r2SCAN+rVV10 run on bilayer of α-In2Se3 (fourfold side up) on α-In2Se3 (fourfold side down) midway between AbBcA BaCcB and AbBcA CbAaC stacking, sites lettered from the bottom, anions in capitals, doped by two symmetric gates, carriers at 300 K, atoms held fixed (remark: not checked against measurements) finished: electronic free energy relative to AbBcA BaCcB stacking with 3×10¹³ holes per cm² = 21.94 meV per unit cell, electronic free energy relative to AbBcA BaCcB stacking with 1×10¹³ holes per cm² = 22.02 meV per unit cell, electronic free energy relative to AbBcA BaCcB stacking with 0.3×10¹³ holes per cm² = 21.98 meV per unit cell, electronic free energy relative to AbBcA BaCcB stacking with no carriers = 21.96 meV per unit cell, electronic free energy relative to AbBcA BaCcB stacking with 0.3×10¹³ electrons per cm² = 21.97 meV per unit cell, electronic free energy relative to AbBcA BaCcB stacking with 1×10¹³ electrons per cm² = 21.97 meV per unit cell